Simulation summary

| Formula | Symmetry | System | Theory | V_RPBE [Å^3/atom] | ΔEf (RPBE) [eV per atom] | Highest RPBE on-site magnetic moment [μB] |
|---|---|---|---|---|---|---|
| Ce4Ni3Pt | Pmm2 | compare: mixture | RPBE | 22.20 | -0.518 | 0.56 |